Simulation summary

Compound & System & Method & Remark & Normalized first moment of the O K-edge XAS over 528–548 eV (1 eV broadening, energy axis aligned to the experimental ZnO peak, highest of 16 sites) [eV] & 1σ(E_centroid) for O K-edge XAS over 16 sites [eV] & O K-edge XAS onset shift vs. the same atom without the defect (mean of 16 sites) [eV] & O K-edge XANES onset shift vs. the same atom without the defect (min of 16 sites) [eV] & Defect-induced shift of the O K-edge XAS onset for the same atom (highest of 16 sites) [eV] & Standard deviation (1σ) of the O K-edge absorption onset shift over 16 sites [eV] \\
\hline
a-InGaZnO4 obtained at a quenching rate of 3 K ps⁻¹ & O atom (of those within 4 Å) whose 1s level changes most at an O vacancy (charge +2) & r2SCAN with half a core hole & such values missed their lab check; a learned potential made the glass; some sites aren't minima in HSE06; some sites include a lasting rearrangement of the glass & 539.42 & 0.37 & -0.05 & -1.15 & 1.28 & 0.57 \\